Calculated properties

baddeleyite-type hafnium dioxide, Ba–S complex (Ba_{Hf}–S_{O}), charge -1, spin 1/2, on the O site with 3 Hf at a mean 2.08 Å, about C1 symmetry, nucleus: Hf with 6 O at 2.00 to 2.22 Å and 1 S at 2.51 Å, 2.51 Å from the atom with the most spin
functional: r2SCAN on HSE06 geometries
remark: this charge is never the stable one
integrated spin magnetization in the atom's Voronoi volume: 0.003 electrons

4H-SiC [P63mc], Al on Si's site next to Be on Si's site, 4H polytype, charge 0, spin 1/2, on the hexagonal site of Si and the quasi-cubic site of Si, about Cs symmetry, nucleus: Si with 4 C at 1.87 to 1.91 Å, 1.87 Å from the atom with the most spin, mean of 2 alike
functional: PBEsol on HSE06 geometries
remark: the ground state is unsure; a mean over unlike nuclei or directions; may be spin-contaminated
integrated spin magnetization in the atom's Voronoi volume: 0.003 electrons